compound; symmetry; case; method; remark; surface energy [J/m²]
beta-NaFeO2-type ZnGeN2(010) surface; -; film thickness 6.4 Å; SevenNet-l3i5+D3(BJ) (machine-learned potential); -; 2.07
Ba3Sr2Ca(100) surface; Cmmm; film thickness 13.3 Å; r2SCAN+SOC; doubtful: it includes the strain energy of another functional's geometry; 0.36
Nb5Pd4As4(110) surface; I4/m; film thickness 22.2 Å; HSE06; doubtful: it includes the strain energy of another functional's geometry; 1.38
Ir3Rh(100) surface; I4/mmm; film thickness 7.6 Å; PBEsol; -; 3.27
CsLiSeO4(110) surface; F-43m; film thickness 5.8 Å; r2SCAN; -; 0.22
KTlCdSnTe4(010) surface; I222; film thickness 16.8 Å; vdW-DF3-opt2; doubtful: it includes the strain energy of another functional's geometry; 0.29
RbAu2PSe4(010) surface; I222; film thickness 8.0 Å; r2SCAN+SOC; doubtful: it includes the strain energy of another functional's geometry; 0.11
Ni3Cu(11-20) surface; R-3m; film thickness 4.9 Å; PBEsol; -; 2.58
Y6MoSb2; P-62m; (10-10) surface, 7.0 Å film; r2SCAN; -; 0.89
TaMoNiAl(110) surface; F-43m; film thickness 6.5 Å; HSE06; doubtful: it includes the strain energy of another functional's geometry; 2.45
Cu2HgIn2S5; Cm; (010) surface, 7.9 Å film; HISS; doubtful: it includes the strain energy of another functional's geometry; 0.46
half-Heusler MgPdSb(110) surface; -; film thickness 19.9 Å; SevenNet-l3i5 (machine-learned potential); -; 0.68
B-Ta2O5(001) surface; -; film thickness 5.4 Å; r2SCAN; -; 1.74
Sc2ZrIn(100) surface; I4/mmm; film thickness 10.9 Å; BEEF-vdW; -; 1.40
Sc2BiSbO8(010) surface; Cmmm; film thickness 3.5 Å; SevenNet-l3i5 (machine-learned potential); -; 0.87
Cd2Zn3Se2Te3(010) surface; Cm; film thickness 6.4 Å; PBEsol+D3; doubtful: it includes the strain energy of another functional's geometry; 0.57